Computed values

compound  symmetry  system  theory  average DOS within approximately ±0.4 eV of the Fermi level [states/eV per atom]
LaY2Ni4Zn2  C2/m  Ti substituting for Y, 1 in 8  r2SCAN+SOC  0.692
Sc4Rh2PdZn  R-3m  neutral Pd-on-Rh antisite, 32-atom cell  HSE06  0.450